DFT results

| Formula | Symmetry | Theory | Elastic constant C11 [GPa] | Elastic constant C12 [GPa] | Elastic constant C13 [GPa] | Elastic constant C33 [GPa] | Elastic constant C44 [GPa] |
|---|---|---|---|---|---|---|---|
| ScZnAlC2 | #115 | MACE-MPA-0 (machine-learned potential) | 167.7 | 170.0 | 67.72 | 177.8 | -27.08 |